With rev-vdW-DF2, we obtain for an ordered monolayer of the thiol C10H5F17S (R-SH → RS* + ½ H2, R = 1H,1H,2H,2H-perfluorodecyl) on clean Al(111) single-crystal surface (3.63 molecules per nm², 1 per cell) (remark: this kind of calculation missed its lab check; such changes were mostly too negative; a thicker slab binds a little more weakly) a change in work function on coating of 0.48 eV. Calculations on monoclinic P21/c Hf$_{0.25}$Zr$_{0.75}$O$_{2}$ with 6.25% cation-site Al doping and 1.56% of O sites vacant for charge compensation (stress-free, one quasi-random Zr23Hf7Al2O63 cell) with r2SCAN+rVV10 (remark: not checked against measurements) yield a shortest edge of the pseudocubic cell of 5.125 Å, a middle edge of the pseudocubic cell of 5.164 Å and a longest edge of the pseudocubic cell of 5.304 Å. Calculations on wz-AlN:In,Y with 12.5% In and 12.5% Y as percentages of all cation sites (stress-free, one quasi-random Al36In6Y6N48 cell, uniform polarization reversal through the layered hexagonal structure) with HSE06 on r2SCAN+rVV10 geometries yield a theoretical band gap (at the transition state) of 3.11 eV. With r2SCAN on HSE06 geometries, we obtain for vanadium on the Si site in 4H-silicon carbide (4H polytype, charge -1, spin 1, on the quasi-cubic site of Si, about C3v symmetry, nucleus: C with 3 Si at 1.85 Å and 1 V at 2.06 Å, 2.06 Å from the atom with the most spin) (remark: in a test radical the isotropic part was over 25% off the all-electron value) an isotropic ¹³C hyperfine coupling a of -11.5 MHz and an axial ¹³C hyperfine coupling b (A∥ = a + 2b) of 0.59 MHz.